Calculated properties

Within r²SCAN ΔSCF on r²SCAN+rVV10 geometries, a surface N atom (bonded to 5 Ti, and to W of the adsorbate; level with the adsorbate-free surface's top heavy atom) beside the adsorbed product of the step WF6 → WF5* + F* on bare TiN (100) substrate (areal coverage of 0.86 per square nanometer) (remark: its lab check passed, but had no case like this; the program warned about the relaxation's electronic state; the product may have lower forms) is found to have a N 1s binding energy (referenced to the Fermi level, calibrated to one measured line) of 397.81 eV, a N 1s relative binding energy (substrate line set to zero) of 0.59 eV, a N 1s initial-state shift vs. the substrate line of 0.52 eV and a N 1s XPS shift due to final-state effects, measured from the substrate's own peak of 0.07 eV. Within G0W0@ωB97X-D3(BJ)//ωB97X-D3(BJ), gaseous SnF2Cl (name: chlorodifluorotin) (remark: not checked against measurements) is found to have a binding energy of occupied level 13 counted down from the HOMO, degenerate levels counted once of 25.6 eV and a binding energy of occupied level 14 counted down from the HOMO, degenerate levels counted once of 35.8 eV. Within DFT-HSE06, N on O's site next to N on O's site in HfO2 (Pca21) (charge +1, spin 1/2, on the O site with 3 Hf at a mean 2.10 Å and the O site with 3 Hf at a mean 2.10 Å, about C1 symmetry, nucleus: N with 1 N at 1.37 Å and 4 Hf at 2.17 to 2.90 Å, part of the defect, 1.37 Å from the atom with the most spin) (remark: the electron may be partly the host's own) is found to have a smallest-magnitude principal value of the ¹⁴N hyperfine tensor of -9.32 MHz, a ¹⁴N HFC principal value Aii (second largest in magnitude) of -10.2 MHz, an A(¹⁴N) principal value (largest in magnitude) of 33.5 MHz and a core spin-polarisation contribution to the ¹⁴N Fermi contact term of -14.0 MHz. Cr at the Σ5 (310)[001] symmetric tilt grain boundary in fcc Ir (substituting for Ir 0.6 Å from the boundary plane, one solute atom per 0.94 nm²) was studied in DFT-r2SCAN (remark: this method missed its lab check), where its segregation energy relative to a substitutional site in bulk Ir (negative = favorable segregation) equals 0.57 eV. Within DFT-r2SCAN, a C-for-O substitution next to a Si-for-Zr substitution (CO–SiZr) in monoclinic ZrO2 (charge -2, at a 4-fold site of O, C1 symmetry, local vibrational mode: the highest of 2, shared by the defect's Si and C) (remark: its lab check passed, but had no case like this; the structure may be metastable in r2SCAN) is found to have a ²⁸Si→³⁰Si isotope shift of the harmonic frequency for the defect's Si atom of -7.3 cm⁻¹, a Δω_harm (¹²C→¹³C at defect C) of -7.3 cm⁻¹ and a ¹⁶O → ¹⁸O isotope shift of the harmonic frequency for an O atom 1.66 Å from the defect Si atom of -3.1 cm⁻¹. polar Pca2₁ HfO2 containing Eu on 18.8% of cation sites together with compensating O-site vacancies on 4.69% of O sites (mechanically free, single Hf26Eu6O61 SQS, monodomain, long axis as 1, polarization as 3, sign of P taken from the fluorite reference) was studied in DFT-HSE06 (remark: not checked against measurements; the polar phase is strongly distorted; a more distorted form of the stress-free polar phase is lower; functionals disagree widely), where its piezoelectric strain constant d33 equals -3.8 pm/V and its d33,f piezo coefficient of a clamped thin film (c-axis direction) equals -2.74 pm/V. the CH3CH(CH3)NCCH3* → CH3C(CH3)NCCH3* + H* step on the (101) face of Al/Cu-terminated θ-CuAl2 was studied in harmonic transition-state theory on rev-vdW-DF2 (remark: this method missed its lab check on barriers), where its log10 of the forward rate constant in s⁻¹ at 200 °C equals 0.3, its log10 of the forward rate constant in s⁻¹ at 300 °C equals 2.5, its log10 of the forward rate constant in s⁻¹ at 400 °C equals 4.0 and its log10 of the reverse reaction rate per site in s⁻¹ at unit coverages and 300 °C equals 7.8. Within transition-state theory on rev-vdW-DF2//r²SCAN+rVV10, the etch step (*O)2(*SiCl)SiCl + Cl(g) → (*O)2SiCl2 + *SiCl• (Cl• breaking the Si-Si dimer bond; O inserted in two of its back bonds) on Si(100)-(2×1), with one Cl on each dimer atom (1.18 nm² cell) (remark: r2SCAN+rVV10 missed its lab check on barriers; a lower path may exist; semilocal DFT tends to lower or remove radicals' barriers) is found to have a lg(k/s⁻¹) at 25 °C, reactant already adsorbed of 7.8, a lg(k/s⁻¹) at 250 °C, reactant already adsorbed of 9.8 and a lg(k/s⁻¹) at 600 °C, reactant already adsorbed of 10.9. Nb on W's site beside P on S's site in free-standing monolayer 2H-WS2 was studied in r²SCAN+rVV10 (remark: a lower bound, as the guest's own compounds aren't counted; not checked against measurements), where its formation energy when neutral (W-rich, with Nb from bcc Nb and P from black P) equals 0.25 eV and its formation energy when neutral (S-rich, with Nb from bcc Nb and P from black P) equals -1.03 eV. Within RPBE on r²SCAN geometries, vacancy-mediated Si diffusion in molybdenum phosphide (MoP) (P-6m2) (Mo sublattice, paired with V_Mo, rich limits at the elemental references or the onset of spontaneous vacancy formation, other compounds not considered) (remark: the same calculation in r2SCAN missed its lab check; a structure wasn't relaxed in its final electronic state; diffusion in real samples may be far faster) is found to have a Mo-rich activation energy for diffusion via equilibrium vacancies of 4.91 eV and a P-rich activation energy for diffusion via equilibrium vacancies of 3.66 eV. Within rev-vdW-DF2, an ordered monolayer of the carboxylic acid C9H18O2 (R-COOH → RCOO* + ½ H2, R = octyl) on bare Ni(111) (3.85 molecules per nm², 1 per cell) (remark: not checked against measurements; uncertain by about 0.2 μB) is found to have a ΔM_spin of the FM slab upon adsorption of 0.1 μB per molecule. Within optB86b-vdW on r²SCAN geometries, a La-for-Al substitution (LaAl) in intermetallic IrAl (Pm-3m) (remark: not checked against measurements) is found to have a defect formation energy of dissolved La, chemical potentials fixed by bulk La and bulk Al of 3.85 eV. Ni on Hf's site in HfSiO4 (I41/amd) (net spin 2 μB at charge -2 and 1 μB at charge -3) was studied in DFT-r2SCAN (remark: from an extrapolated curve; such values missed their lab check), where its energy released on relaxing charge state -3 from the equilibrium geometry of charge state -2 to its own equals 0.88 eV and its Huang–Rhys factor in charge state -3, starting from the geometry of charge state -2 equals 29. The reaction OH* + EtSH → SEt* + H2O (surface group's replacement) on amorphous InGaZnO4 with 6.9 × 10¹⁴ OH groups/cm² (periodic cell with a 1.16 nm² cross section) was studied in HSE06-D3(BJ)//r²SCAN+rVV10 (remark: one patch of a glass that a learned potential made), where its theoretical thin-slab band gap including surface states before the reaction equals 3.01 eV, its E_HOMO − E_vac of the slab before the reaction step equals -6.69 eV, its slab LUMO energy relative to vacuum before the reaction step equals -3.68 eV and its theoretical band gap Eg of the thin slab with surface states at the transition-state geometry equals 3.04 eV. Within r²SCAN ΔSCF on HSE06 geometries, a C atom (bonded to 1 H at 1.11 Å and 3 Si at 1.93 to 1.94 Å; bonded to the added H; 3.9 Å into the 4H-SiC from the interface at the Si face (0001) of 4H-SiC) at interstitial H (charge +1; 4.6 Å into the 4H-SiC from the interface at the Si face (0001) of 4H-SiC) in a stack of Al2O3/4H-SiC(0001) stack (remark: atoms' shifts narrowly missed their lab check; one small model of the interface) is found to have a C 1s core-level shift relative to the mean binding energy inside defect-free 4H-SiC of 1.54 eV. a Zn vacancy with added 2 H near the interface of amorphous Al2O3 on ZnO(11-20) (2.3 angstroms inside the ZnO from interface 1) was studied in DFT-HSE06 (remark: one site in one model; a metastable level; this method missed its lab check), where its Et − Ev (+2/+1), ZnO equals 1.31 eV and its Et − Ev (+1/0), ZnO equals 0.40 eV. One Kr atom in TiSi2O6 in non-crystalline form (at one cell's bottleneck, in a ring of 2 Ti, 4 Si and 6 O atoms, centred 1.86 Å from the nearest atom of the undisturbed glass, closest contact Kr to O 2.73 Å, at the transition state) was studied in r²SCAN+rVV10 (remark: a learned potential made the glass), where its net Bader charge of the krypton atom equals 0.01 e, its max. atomic displ. (host atoms) equals 0.92 Å and its E_strain (glass) equals 0.73 eV. Within LAK on r²SCAN geometries, a Ga atom (bonded to 5 O; 2.99 Å from the defect) at an O vacancy holding one H (charge -1; as H on metal; the missing O was bonded to 3 Ga and 1 Zn; nearest metals Ga at 1.5 Å, Ga at 1.8 Å, Zn at 2.2 Å, Ga at 2.4 Å and Zn at 3.4 Å) in amorphous In-Ga-Zn-O (In:Ga:Zn = 1:4:1) (remark: such values missed their lab check; a learned potential made the glass; it may ionize in a larger cell; metals trap two of the electrons, and in HSE06 such forms are almost never as stable as charge +1) is found to have a nuclear quadrupole coupling constant C_Q of ⁷¹Ga of 14.0 MHz. The band of the wag of SiH2 bonded to Cl and O (one mode per cell) at the reacting site after the step O-SiMe3* + SiH2Cl2 → O-SiH2Cl* + SiMe3Cl (earlier: SiMe3(NMe2) binds at O-H and loses NMe2 as HNMe2) on α-cristobalite SiO2(101) surface with 4.9 single silanol groups per nm² (lateral cell size 1.6 nm²) was studied in r²SCAN+rVV10 (remark: such values missed their lab check in r2SCAN+rVV10; the product may have lower forms), where its harmonic normal-mode frequency equals 899 cm⁻¹. Within LAK on r²SCAN geometries, InAlP2 (P-4m2) with S on 1.56% of the P sites (3.4×10²⁰ cm⁻³) (ordered alloy, periodic array of neutral dopants, at the undoped r2SCAN lattice, no spin-orbit coupling) (remark: not checked against measurements; the sampled k-points may miss some valleys) is found to have an electron Fermi energy (EF − Ec) with the donors replaced by host atoms and their electrons compensated by jellium of 0.171 eV. Within HSE06 (partly with r²SCAN force constants) + T-matrix, a Na-for-C substitution (NaC) in 3C-SiC (F-43m) (+2 charge state, spin 1/2, Na relaxed off-center) (remark: not checked against measurements; the defect's scattering is probably a little low; a charged defect's resonance can depend on the cell's size; leaves out scattering by the defect's spin or reorientation; from a small supercell, whose images affect the defect strongly; rough, as an atom is too loosely held to be harmonic) is found to have a lowest resonance frequency of phonon scattering from scattering phase shifts, sharp and broad resonances alike of 1.4 THz. Within DFT-r2SCAN, a Ga atom (bonded to 4 O; 3.37 Å from the defect) at an O vacancy (charge +2; the missing O was bonded to 2 Ga and 1 Zn; nearest metals Ga at 2.0 Å, Ga at 2.1 Å, Zn at 2.5 Å, Ga at 3.3 Å and Ga at 3.4 Å) in amorphous Ga-Zn oxide (Ga:Zn = 1:1) (remark: such values missed their lab check; a learned potential made the glass; the sign means little, as η is near 1) is found to have a nuclear quadrupole coupling constant C_Q of ⁷¹Ga of 11.9 MHz and an asymmetry parameter of the nuclear quadrupole interaction of 0.97. c-[CCCHCHCHCH] adsorbed on Mo5Si3(110) with Si termination was studied in rev-vdW-DF2, where its Bader net charge Q_ads equals -1.40 e, its ΔΦ_ads at an area of 1.01 nm² per adsorbate equals -0.66 eV and its top harmonic vibrational frequency of the adsorbed species equals 3096 cm⁻¹. Ca-doped rocksalt Zn0.67Mg0.33O with 4.17% of the cation sites substituted (zero stress, one Zn30Mg16Ca2O48 special quasirandom structure (SQS)) was studied in DFT (LDA) (remark: not checked against measurements), where its cell length a equals 4.218 Å. An In atom (bonded to 6 O at 2.12 to 2.30 Å) (the higher in coupling of 2 such) in amorphous In-Ga-Zn-O (In:Ga:Zn = 2:1:3) (non-defective cell, melt-quench realization 3) was studied in HSE06 on r²SCAN geometries (remark: such values missed their lab check, which had only other elements; a learned potential made the glass), where its C_Q(¹¹⁵In) equals 232 MHz. Si2H6 on Ni/Si-terminated NiSi(111) with 8.6 preadsorbed CO per nm² (simulation cell of 1.16 nm² in the surface plane) was studied in optB88-vdW//rev-vdW-DF2 (remark: the same calculation in rev-vdW-DF2 missed its lab check on clean surfaces; the surface itself rearranges), where its adsorption energy E_ads (negative = bound) equals -0.48 eV. Within r²SCAN + T-matrix and Boltzmann transport, Co in an interstitial position (Co_i) in zinc-blende BP (defect conc. 1E20/cm3, q = +1, 2 unpaired e⁻, excl. free-carrier scattering) (remark: this method missed its lab check on dopants that give free carriers; leaves out scattering by the defect's spin or reorientation) is found to have an average rate of phonon scattering by defects at 1.5 THz from bond-stiffness changes alone of 0.0080 ns⁻¹, an average rate of phonon scattering by defects at 2 THz from bond-stiffness changes alone of 0.026 ns⁻¹, an average rate of phonon scattering by defects at 3 THz from bond-stiffness changes alone of 0.15 ns⁻¹, an average rate of phonon scattering by defects at 4 THz from bond-stiffness changes alone of 0.56 ns⁻¹, an average rate of phonon scattering by defects at 6 THz from bond-stiffness changes alone of 6.8 ns⁻¹ and an average rate of phonon scattering by defects at 8 THz from bond-stiffness changes alone of 49 ns⁻¹. Within r²SCAN+rVV10, the etch step (*Cl)2(*O)2(*OH)Zn → the surface without it + ZnCl2(g) (ZnCl2 leaving; once the site has reacted with 2 HCl) on bare wurtzite ZnO(10-10) (1.34 nm² cell) (remark: the saddle covers only part of the step; the saddle may be that of another motion) is found to have an out-of-plane dipole change per cell at the transition state (relative to the surface before reaction, positive outwards) of -0.14 e Å. Within r²SCAN+rVV10, a free-standing (100) film of 6 cation layers cut from β (C2/m) Ga2O3 (indexed on a 12.2 × 3.0 × 5.8 Å cell, 2×1 cell, bare, doped with 1 Sn for Ga and 1 N for O per 35 Å² cell, dopants in the second cation layer) (remark: not checked against measurements) is found to have a shortest tin–nitrogen distance of 2.05 Å and an average bond vector change in regions remote from the dopants of 0.01 Å. ZrN (100) surface, bare before adsorption, with 1.2 × 10¹⁴ Br atoms/cm² adsorbed (lateral cell area of 0.84 nm²) was studied in r²SCAN+rVV10, where its vacuum level relative to the Fermi level equals 3.61 eV and its Φ(modified) − Φ(unmodified) equals 1.32 eV. The ligand transfer F* + AlCl2(CH3) → Cl* + AlFCl(CH3), which hands Cl to a top Zr atom (originally bonded to 6 F) on β-ZrF4(-111) slab (lateral cell area of 1.80 nm²) was studied in transition-state theory on HSE06-D3(BJ)//r²SCAN+rVV10 (remark: r2SCAN+rVV10 missed its lab check on barriers; a higher saddle may lie on the way; the products lie above the transition state), where its lg(k/s⁻¹) at 150 °C, reactant already adsorbed equals 5.6, its lg(k/s⁻¹) at 250 °C, reactant already adsorbed equals 7.0 and its lg(k/s⁻¹) at 350 °C, reactant already adsorbed equals 8.0. Within r²SCAN-D4//rev-vdW-DF2, the sublimation 1/3 Ag3(C10H10F7N2)3(s) → AgC10F7H10N2(g) (C10H10F7N2 has SMILES CC(C)(C)c1cc(C(F)(F)C(F)(F)C(F)(F)F)n[n-]1) (molecular crystal, sp. gr. P21/c, Z_prim = 4, one ordered configuration of the disordered crystal) (remark: the same calculation in rev-vdW-DF2 missed its lab check on differences between like compounds) is found to have a vibrationless sublimation energy Δ_subE at 0 K of 285.6 kJ mol⁻¹ and an enthalpy of sublimation at 298 K, estimated as the static sublimation energy minus 2RT of 280.7 kJ mol⁻¹.